First-principles data

Crystal	System	Theory	Remark	Result
bare W(110)	reaction Hf(MeCp)2Me2 → C14H19Hf* + H* (by C-H scission; Hf(MeCp)2Me2 = dimethylbis(methylcyclopentadienyl)hafnium) at a full inhibitor layer of bis(dimethylamino)dimethylsilane (bound by SiMe2(NMe2)2 → SiC4H12N* + C2H6N*; 1.3 per nm²), less one molecule per cell,, 1.48 nm² cell, gas at 10 Pa	transition-state theory on rev-vdW-DF2//r2SCAN+rVV10	not checked against measurements; a higher saddle may lie on the way; with estimated vibrations	log10 of the site-normalized net reaction rate in s⁻¹ at 150 °C, with competing channels neglected 4.1; log10 of the site-normalized net reaction rate in s⁻¹ at 250 °C, with competing channels neglected 4.1; log10 of the site-normalized net reaction rate in s⁻¹ at 350 °C, with competing channels neglected 4.0
amorphous HfO2 with 6.7 OH per nm²	HfCl4 adsorbed on a full inhibitor layer of benzotriazole (bound by benzotriazole + OH* → C6H4N3* + H2O; 4.2 per nm²), less one molecule per cell,, 1.19 nm² cell	transition-state theory on rev-vdW-DF2//r2SCAN+rVV10	not checked against measurements; it binds more strongly between the inhibitors; one patch of a glass that a learned potential made; rates may be too high at low temperature; with estimated vibrations	Arrhenius desorption activation energy of the intact molecule at 250 °C 0.85 eV; log10[k_des,mol (s⁻¹)] at 150 °C 8.7; log10[k_des,mol (s⁻¹)] at 250 °C 10.6; log10[k_des,mol (s⁻¹)] at 350 °C 11.9
(2×1)-O/Mo(110) with 1/2 ML of O at 3-fold sites	reaction Hf(NEtMe)4 → Hf(NEtMe)3* + NEtMe* (Hf(NEtMe)4 = tetrakis(ethylmethylamido)hafnium), 1.12 nm² cell, gas at 10 Pa	transition-state theory on optB88-vdW//r2SCAN+rVV10	r2SCAN+rVV10 missed its lab check on sticking probabilities; a lower path may exist; crowded by its periodic images	log10 k_fwd (k_fwd in s⁻¹, adsorbed reactant) at 250 °C 10.0
pristine (100) surface of TiN	Mo(CO)6 adsorbed on a full inhibitor layer of trimethoxy(phenyl)silane (bound by SiPh(OMe)3 → SiC8H11O2* + CH3O*; 1.1 per nm²), less one molecule per cell,, 1.78 nm² cell	optB88-vdW//r2SCAN+rVV10	not checked against measurements; its electronic state is in doubt	adsorption energy for molecular (undissociated) adsorption, negative if favourable -1.74 eV
Cu(111) (clean surface)	reaction Ru(dmpd)2 → Ru(dmpd)* + dmpd* (Ru(dmpd)2 = bis(2,4-dimethylpentadienyl)ruthenium), 1.48 nm² cell, gas at 10 Pa	transition-state theory on rev-vdW-DF2//r2SCAN+rVV10	this method missed its lab check on sticking probabilities; from a constrained structure, not a true saddle; with estimated vibrations	log10 k_fwd (k_fwd in s⁻¹, adsorbed reactant) at 250 °C -3.3
Ru(0001) (clean surface)	dimethylbis(methylcyclopentadienyl)hafnium adsorbed on a full inhibitor layer of aniline (bound by aniline → C6H6N* + ½ H2; 1.9 per nm²), less one molecule per cell,, 1.57 nm² cell	transition-state theory on rev-vdW-DF2//r2SCAN+rVV10	not checked against measurements; with estimated vibrations	Arrhenius desorption activation energy of the intact molecule at 250 °C 1.94 eV; log10[k_des,mol (s⁻¹)] at 150 °C -3.4; log10[k_des,mol (s⁻¹)] at 250 °C 1.0; log10[k_des,mol (s⁻¹)] at 350 °C 4.0
dimerized (100) face of Si0.5Ge0.5 (2×1 reconstruction, every dimer atom singly H-terminated)	reaction Ge-H* + HfCp(NMe2)3 → Ge-Hf(C5H5)(NMe2)2* + HNMe2 (HfCp(NMe2)3 = (cyclopentadienyl)tris(dimethylamido)hafnium), 1.22 nm² cell, gas at 10 Pa	transition-state theory on ωB97M-V//r2SCAN+rVV10	r2SCAN+rVV10 missed its lab check on sticking probabilities; one random arrangement of the alloy	log10 of the site-normalized net reaction rate in s⁻¹ at 150 °C, with competing channels neglected 0.5; log10 of the site-normalized net reaction rate in s⁻¹ at 250 °C, with competing channels neglected -0.1; log10 of the site-normalized net reaction rate in s⁻¹ at 350 °C, with competing channels neglected -0.5; log10 of the site-normalized net reaction rate in s⁻¹ at 450 °C, with competing channels neglected -0.7
model of the native oxide film on cobalt, wurtzite CoO(0001) with bridging OH at a surface density of 5.7 nm⁻²	reaction Mo(C6H6)2 → Mo(C6H6)* + C6H6, 1.40 nm² cell, gas at 10 Pa	transition-state theory on rev-vdW-DF2//r2SCAN+rVV10	this method missed its lab check on sticking probabilities; a lower path may exist; a structure isn't fully relaxed; this method nearly closes the oxide's gap	log10 of the site-normalized net reaction rate in s⁻¹ at 150 °C, with competing channels neglected -2.6; log10 of the site-normalized net reaction rate in s⁻¹ at 250 °C, with competing channels neglected -2.1; log10 of the site-normalized net reaction rate in s⁻¹ at 350 °C, with competing channels neglected -1.7; log10 of the site-normalized net reaction rate in s⁻¹ at 450 °C, with competing channels neglected -1.4